Calculated properties

| compound | space group | system | method | shear sound speed (polycrystalline) [km s⁻¹] | Debye temperature (elastic) [K] |
|---|---|---|---|---|---|
| K4I3Br | Pm-3m | - | GGA-PBEsol | 1.446 | 138.7 |
| ordered CdTe$_{0.5}$S$_{0.5}$ | P-4m2 | - | PET-OMAD-S (machine-learned potential) | 1.628 | 177.2 |
| CoOs3Al4 | Im-3m | - | PET-OMAD-S (machine-learned potential) | 3.087 | 435.9 |
| ScAlN2 | P4/nmm | +2.4% biaxial strain in the (001) plane | GGA-PBEsol | 6.115 | 925.3 |
| BaAlGeH | P3m1 | -1.6% uniaxial strain along [0001] | GGA-PBEsol | 2.920 | 350.2 |
| TaNbC | P3m1 | superlattice with a 1 + 1 repeat | r2SCAN meta-GGA | 3.424 | 471.4 |
| La$_2$PTe | P4/mmm | - | GGA-PBEsol | 2.497 | 267.3 |
| BaMg$_2$SbAs | C2/m | - | PET-OMAD-S (machine-learned potential) | 2.503 | 268.7 |
| CoRuAl$_2$ | P4/mmm | - | PET-OMAD-S (machine-learned potential) | 3.983 | 570.8 |
| Hg4Se3S | P-43m | - | GGA-PBEsol | 1.348 | 148.9 |
| LiAgIn$_2$Te$_4$ | I-4 | - | PET-OMAD-S (machine-learned potential) | 1.609 | 167.6 |
| PtRuAgAl | F-43m | - | GGA-PBEsol | 2.132 | 293.1 |
| BaSr3F8 | Pm-3m | - | PET-OMAD-S (machine-learned potential) | 2.605 | 338.4 |
| Tl$_2$Bi$_2$Te$_3$Se | Cm | - | PET-OMAD-S (machine-learned potential) | 1.387 | 144.6 |
| ordered Cd$_{0.25}$Hg$_{0.75}$Te | P-43m | - | PET-OMAD-S (machine-learned potential) | 1.155 | 119.2 |
| Na$_4$H$_3$I | Pm-3m | - | DFT-LDA | 2.510 | 299.5 |